Crystal  Space group  Method  Calculated band gap [eV]
Cs2AsS5  P-1, No. 2  HSE  2.9
Hf6RhTe2  P-62m, No. 189  r²SCAN  0.0